Computed values

According to r2SCAN, Ca3Sn2PbSe6 in C2/m has an energy of mixing from CaPbSe2 and CaSnSe2 in the P4/mmm structure of 0.798 meV/atom.
At the MS-PBEl level, Ca3SnPb2Se6 in C2/m shows an energy of mixing from CaPbSe2 and CaSnSe2 in the P4/mmm structure of 0.711 meV/atom.